Simulation summary

CoGe2 (cobalt germanide) [Cmce] was studied in AM05, where its mean density of states in a window of roughly ±0.4 eV centred on EF equals 0.414 states/eV per atom. intermetallic PtPdFe2 [C2/m] was studied in GGA-PBEsol, where its mean distance between the iron site and the 12 closest atoms equals 2.666 angstrom. Within HSE06+D3(BJ)-ATM, Mg3ZnO4 (magnesium zinc oxide) [Cmmm] (+1.2% biaxial strain in the (001) plane) is found to have a calculated minimum direct energy gap of 5.173 eV. La3Ti2RuO9 [P4/mmm] (at 16 GPa) was studied in GGA-PBEsol, where its mean density of states in a window of roughly ±0.4 eV centred on EF equals 0.330 states/eV per atom.